First-principles data

crystal  system  method  remark  first-neighbour distance of the Sc atom [Å]
excess Sc atom in non-crystalline Al₂O₃  charge state +2, ground-state site in each structural model, averaged over models  r²SCAN  this method missed its lab check; a learned potential made the glass; an electronic state is unsure; charge or spin leaves the guest in some cells  2.02